At the HSE12s level, the (110) surface plane of cubic MgZrPtAg in F-43m (film 7.0 angstroms in thickness) shows a DOS within ~0.2 eV of EF of 0.570 states/eV per atom. According to r²SCAN, Ge substituting for P (site 1 of 2) in Ga5P2AsSb2 in C2 (1 in 6) has an a-axis length of 5.756 Å, a cell length b of 29.11 Å, a cell length c of 4.080 Å, a doped-site bond distance d_avg, averaged over the 4 nearest neighbours of 2.445 Å and a per-atom volume change ΔV/V0 of 0.762 %. At the HSE06 level, P substituting for O (3-fold site) in YSeO3F in P21/c (1 in 12) (remark: doubtful: the result may have an error that comes from the set-up or the analysis) shows a maximum atom-resolved spin moment of 0.418 μB. At the HSE06 level, TiNb in Pm-3m (remark: doubtful: it includes the strain energy of another functional's geometry) shows a formation energy of 0.17 eV/atom.